{"formula": "LaPdP", "sg": "P63/mmc", "xc": "r²SCAN", "formation energy [eV per atom]": -1.44}
{"formula": "Sr2Pd2Al", "sg": "Fdd2", "xc": "r²SCAN", "net magnetic moment [μB per atom]": 0.00}
{"formula": "CuGaSnSe4", "sg": "I-4", "xc": "r2SCAN+rVV10", "net magnetic moment [μB per atom]": 0.00}
{"formula": "MnV(102)", "sg": "P4/nmm", "case": "no spin", "xc": "PBE", "work function [eV]": 4.78}